{"formula": "amorphous InGaZnO4", "case": "O atom (bonded to 2 In and 1 Ga; 3.98 Å from the defect) at an O vacancy (charge 0; the missing O was bonded to 1 In, 1 Ga and 2 Zn; nearest metals In at 1.7 Å, Ga at 1.7 Å, Zn at 2.4 Å, Zn at 2.8 Å and In at 3.6 Å)", "xc": "r²SCAN", "remark": "such values missed their lab check; a learned potential made the glass", "nuclear quadrupole coupling constant C_Q of ¹⁷O [MHz]": 4.60, "EFG asymmetry parameter η": 0.50}